{"formula": "SiO2(101) (α-cristobalite) with 4.9 single silanols/nm², post-modified with 1.2 HCl/nm²", "case": "recoil ejection of H2O from the surface, 7.274 eV center-of-mass recoil of H2O along the outward normal, with its O atom 1.40 Å below the highest atom and 1 O-Si bond to the substrate, cell area 1.63 nm², T = 0 K, one trajectory", "xc": "r2SCAN molecular dynamics", "remark": "may be off, as the trajectory didn't conserve energy well", "peak restoring force on the H2O group [eV/Å]": 5.59, "height gain of the H2O at peak restoring force [Å]": 0.44, "polar angle of the H2O flight direction upon escape from the surface [degrees]": 45, "lateral KE of the ejected H2O as it comes clear [eV]": 0.42, "rovibrational kinetic energy of H2O as it clears the surface [eV]": 0.08, "slab KE as the H2O fragment clears the surface [eV]": 1.06}